[rev-vdW-DF2//r2SCAN+rVV10] Si(OEt)4 adsorbed on bare Si0.5Ge0.5(100), with buckled dimers (p(2×2)), adsorbed as the whole molecule, 0.82 per square nanometre (remark: the same calculation in r2SCAN+rVV10 missed its lab check; one random arrangement of the alloy): adsorbate binding energy Eb (more negative = stronger binding) = -1.35 eV
[DFT (r2SCAN)] Ru [P63/mmc], Re on Ru's site: Ω_rel (supercell size: 216 sites) = 1.2 Å^3, d_min(defect–Ru) = 2.64 Å, QTAIM charge of the Re defect atom = 0.35 e
[ωB97M-V//ωB97X-D3(BJ)] the gas-phase dissociative ionization e⁻ + Rh(OMe)3 → Rh(OMe)2⁺ (rearranged) + OCH3 + 2 e⁻ (remark: not checked against measurements): thermodynamic energy threshold E_thr at 0 K = 9.01 eV
[PBEsol ΔSCF on r2SCAN+rVV10 geometries] AlN(10-10) surface with every topmost Al capped by one NH2 and every topmost N by one H, surface N atom (bonded to 2 H and Al, and to Al of the adsorbate; donating 2 H bonds to N; level with the adsorbate-free surface's top heavy atom; one of 2 alike) beside the adsorbed product of the step N-H* + AlBr3 → N-AlBr2* + HBr, at a coverage of 1.08/nm² (remark: its lab check passed, but had no case like this; the product may have lower forms): N 1s XPS peak position on a binding-energy scale zeroed at the adsorbate-free surface's vacuum level and calibrated with one measured line = 402.32 eV, ΔEB(N 1s) relative to the substrate line = 1.38 eV
[DFT (r2SCAN)] t-phase (P42/nmc) ZrO2 with Al and Ga dopants on 3.12% and 3.12% of the cation sites and compensating vacancies on 1.56% of the O sublattice, stress-free, Zr30AlGaO63 SQS supercell, one configuration (remark: not checked against measurements): shortest pseudocubic lattice parameter = 5.079 Å, middle pseudocubic lattice parameter = 5.079 Å, longest pseudocubic lattice constant = 5.219 Å
[r2SCAN-D4//ωB97X-D3(BJ)] F⁻ + WHF2⁺ ion-pair channel of gas-phase WHF3 under electron impact (remark: not checked against measurements): thermodynamic energy threshold E_thr at 0 K = 10.50 eV
[r2SCAN on r2SCAN+rVV10 geometries] p(2×2)-O/Ir(111) (0.25 ML, fcc hollow), surface Ir atom (bonded to 9 Ir, and to Cl of the adsorbate; 1.2 Å below the adsorbate-free surface's top heavy atom) beside intact adsorbed SiMe3Cl, at a coverage of 0.98/nm² (remark: at best metastable, as a reacted form is lower): Bader charge on Ir in the ground state = 0.04 e, q_Bader(Ir) with the core hole (hole charge included) = -0.12 e
[a collision-limit estimate on ωB97M-V//PBE0-D3(BJ)] gas-phase reaction GaMe2(NEtMe) → GaMe2 + NEtMe (remark: not checked against measurements): log10 of the upper-bound first-order rate constant (s⁻¹) in the high-pressure limit at 200 °C = -16.8, log10 of the upper-bound first-order rate constant (s⁻¹) in the high-pressure limit at 300 °C = -10.4, log10 of the upper-bound first-order rate constant (s⁻¹) in the high-pressure limit at 400 °C = -6.0
[optB88-vdW//rev-vdW-DF2] reaction PtF6* + Si* → PtF5* + SiF* on Si-terminated PtSi(011) (axes b < a < c) (remark: this method puts whole depositions too far uphill): reaction energy for separately adsorbed reactants and products = -2.23 eV
[optB88-vdW//rev-vdW-DF2] Mo–H bond cleavage in adsorbed MoH on Mo(111), leaving Mo* and H* (remark: the same calculation in rev-vdW-DF2 missed its lab check): activation energy from the adsorbed reactant = 0.24 eV
[PBE0-D3(BJ)//ωB97X-D3(BJ)] gas-phase DEA reaction CuCl(NH2) + e⁻ → Cu(NH2) + Cl⁻ (remark: not checked against measurements; the double hybrid and the other functionals disagree): thermodynamic energy threshold E_thr at 0 K = 0.13 eV
[HISS + transition-state theory with r2SCAN prefactors] V_O defect in amorphous InGaZnO4 with a low density of 5.24 g/cm³, independent structural model 5 with 168 atoms (remark: a learned potential made the glass; not checked against measurements; the highest saddle's energy is only estimated; corrected for the glass's own relaxation): log10 defect diffusivity (cm²/s), 100 °C, EF at conduction band minimum, trapping at q = 0 = -33.8, log10 defect diffusivity (cm²/s), 200 °C, EF at conduction band minimum, trapping at q = 0 = -26.6, log10 defect diffusivity (cm²/s), 300 °C, EF at conduction band minimum, trapping at q = 0 = -22.0, log10 defect diffusivity (cm²/s), 400 °C, EF at conduction band minimum, trapping at q = 0 = -18.7